Calculated properties

TM run on intermetallic Ru4Ni3, thin film exposing the (100) face, t_film ≈ 8 Å, surface ∥ parent {221}_cubic, outermost Ru → Rh finished: near-Fermi-level density of states (DOS, window half-width ≈ 0.2 eV) = 1.471 states/eV per atom